r²SCAN+SOC run on BaCaS2 [R-3m, rhombohedral] finished: energy of formation = -2.4 eV/atom
HSE06 run on Heusler MgNi2In [Fm-3m] (remark: doubtful: it includes the strain energy of another functional's geometry) finished: energy of formation = -0.2 eV/atom
SevenNet-l3i5 (machine-learned potential) run on GdTeSe2O [P4/nmm, tetragonal] finished: energy of formation = -1.5 eV/atom
PBEsol run on MoCo2B2 [I4/mmm, tetragonal] finished: energy of formation = -0.4 eV/atom
HSE06 run on YCuIn3 [I4mm] (remark: doubtful: it includes the strain energy of another functional's geometry) finished: energy of formation = -0.3 eV/atom
PET-OMAD-S (machine-learned potential) run on Zr2CSi [P63/mmc, hexagonal] finished: energy of formation = -0.9 eV/atom
rSCAN run on TiGe3C4 [P3m1, trigonal] finished: energy of formation = 0.2 eV/atom
LDA run on Cs2MoOF5 [I4mm, tetragonal] (remark: doubtful: it includes the strain energy of another functional's geometry) finished: energy of formation = -2.8 eV/atom